Co [#225], type-B ledge (close-packed, with a triangular microfacet as its riser) on the (111)-oriented surface, unreconstructed, one layer high, from the vicinal (221) surface with terraces 7.1 Å wide
functional: PBEsol
remark: the same calculation in r2SCAN+rVV10 missed its lab check
step formation energy per period: 466 meV
step formation energy per length: 190.4 meV/Å